Calculated properties

STeW (R3m) by PBE0@PBE => calculated smallest valence-to-conduction band gap at the same k-point 2.789 eV
O5TiW (Pmn21), (100)-oriented surface, 7.6-Å-thick slab by r²SCAN => surface energy γ 0.57 J/m^2
Be2CdSe4Zn (Cm) by r²SCAN => calculated VBM–CBM gap 2.41 eV
C3Hf2N3Ti4 (P1) by r²SCAN => DOS within ~0.4 eV of E_F 0.289 states/eV per atom